{"formula": "O(2×2)/Ru(0001) surface with hcp-site O at 1/4 ML coverage", "case": "C atom (bonded to H, 2 C and Hf; one of 5 alike) of intact adsorbed HfCp(NMe2)3, θ = 0.99 nm⁻²", "xc": "r²SCAN on r²SCAN+rVV10 geometries", "ground-state Bader charge of C [e]": -0.13, "Bader atomic charge q(C) in the core-hole final state, hole charge counted [e]": -1.30, "increase in the adsorbate's Bader electron population with the core hole (an overestimate of the charge transfer)": 0.58, "spread of the C 1s initial-state shifts across like atoms (highest minus lowest) [eV]": 0.12}
{"formula": "alpha-Al2O3", "sg": "R-3c, No. 167", "case": "H interstitial next to substitutional C on the Al site, charge 0, atom: C with 1 H at 1.04 Å and 3 O at 1.45 Å, part of the defect", "xc": "DFT-r2SCAN", "ground-state Bader charge of C [e]": 1.35}
{"formula": "a-SiO2 functionalized with OH at 4.1 groups/nm²", "case": "C atom (in a molecule with no bond to the surface; bonded to H, O and C) of intact adsorbed MeCHO, θ = 0.69 nm⁻²", "xc": "r²SCAN on r²SCAN+rVV10 geometries", "remark": "one small patch, and a learned potential made the glass; the surface is metastable, as it has a lower form; at best metastable, as a reacted form is lower", "ground-state Bader charge of C [e]": 0.91}
{"formula": "Si(100)-(2×1):H with H–Si–Si–H dimers", "case": "C atom (in C4H10AlO; bonded to 3 H and Al) of the adsorbed product of the step Si-H* + AlMe2(OiPr) → Si-AlMe(OiPr)* + CH4, θ = 0.85 nm⁻²", "xc": "r²SCAN on r²SCAN+rVV10 geometries", "remark": "the product may have lower forms", "ground-state Bader charge of C [e]": -0.75, "Bader atomic charge q(C) in the core-hole final state, hole charge counted [e]": -1.38, "increase in the adsorbate's Bader electron population with the core hole (an overestimate of the charge transfer)": 0.25}
{"formula": "adsorbate-free Mo(110)", "case": "C atom (bonded to 2 O and C, and to Mo of the surface) of intact adsorbed EtCOOH, θ = 0.89 nm⁻²", "xc": "r²SCAN on r²SCAN+rVV10 geometries", "ground-state Bader charge of C [e]": 0.63, "Bader atomic charge q(C) in the core-hole final state, hole charge counted [e]": -0.12, "increase in the adsorbate's Bader electron population with the core hole (an overestimate of the charge transfer)": 0.69}
{"formula": "hydroxylated monoclinic HfO2(-111) surface (2.3 terminal OH/nm², 2.3 bridging OH/nm²)", "case": "C atom (in C3H7Cl2Si; bonded to 2 H and 2 C) of the adsorbed product of the step O-H* + Si(nPr)Cl3 → O-Si(nPr)Cl2* + HCl, θ = 0.76 nm⁻²", "xc": "r²SCAN on r²SCAN+rVV10 geometries", "remark": "the product may have lower forms", "ground-state Bader charge of C [e]": 0.08, "Bader atomic charge q(C) in the core-hole final state, hole charge counted [e]": -1.05, "increase in the adsorbate's Bader electron population with the core hole (an overestimate of the charge transfer)": 0.12}
{"formula": "clean m-ZrO2(-111)", "case": "C atom (in C3H9Si; bonded to 3 H and Si; one of 3 alike) of reacted SiHMe3 (split into C3H9Si (on O) and H (on Zr)), θ = 0.75 nm⁻²", "xc": "r²SCAN on r²SCAN+rVV10 geometries", "remark": "other products may be lower", "ground-state Bader charge of C [e]": -0.79, "Bader atomic charge q(C) in the core-hole final state, hole charge counted [e]": -1.41, "increase in the adsorbate's Bader electron population with the core hole (an overestimate of the charge transfer)": 0.12, "spread of the C 1s initial-state shifts across like atoms (highest minus lowest) [eV]": 0.31}
{"formula": "Si3N4 (amorphous, 4.3 NH2 + 4.3 NH per nm²)", "case": "C atom (in C2F3O2; bonded to 3 F and C) of reacted CF3COOH (split into C2F3O2 (on Si) and H (on N)), θ = 0.86 nm⁻²", "xc": "r²SCAN on r²SCAN+rVV10 geometries", "remark": "one small patch, and a learned potential made the glass; the surface is metastable, as it has a lower form; other products may be lower; less sure, as electrons probably drifted into a level that the hole pulls down", "Bader atomic charge q(C) in the core-hole final state, hole charge counted [e]": 0.94, "increase in the adsorbate's Bader electron population with the core hole (an overestimate of the charge transfer)": 0.11}
{"formula": "clean TiN(100) surface", "case": "C atom (bonded to 3 H and C; one of 2 alike) of intact adsorbed acetone, θ = 0.86 nm⁻²", "xc": "r²SCAN on r²SCAN+rVV10 geometries", "ground-state Bader charge of C [e]": 0.01}